First-principles data

aluminum (Fm-3m), substrate-free layer, 0.69 nm thick, parallel to the (111) plane, slab of 3 atomic layers, ordered H adlayer (7.3 atoms/nm²) on the top surface, 300 K, transport along [1-21] by PBEsol on rescaled r2SCAN geometries (remark: not checked against measurements) => conductance per unit width in the ballistic limit 8.10 G₀/nm, area-specific ballistic conductance G_bal/A 0.902 ×10¹⁵ S/m², ballistic conductance per unit area normalised by its bulk value 0.601, fraction of bulk conductivity at the same constant scattering time 0.379, ballistic conductance relative to the clean film along the same crystal direction 0.712
NiAl (Pm-3m), free-standing 3.04 nm thick (110) film, 15 atomic layers, with 8.6 N atoms/nm² adsorbed in an ordered layer on the top face, 300 K, current along [1-10] by RPBE on rescaled r2SCAN geometries (remark: not checked against measurements) => conductance per unit width in the ballistic limit 23.5 G₀/nm, area-specific ballistic conductance G_bal/A 0.590 ×10¹⁵ S/m², ballistic conductance per unit area normalised by its bulk value 0.592, fraction of bulk conductivity at the same constant scattering time 0.421, ballistic conductance relative to the clean film along the same crystal direction 0.667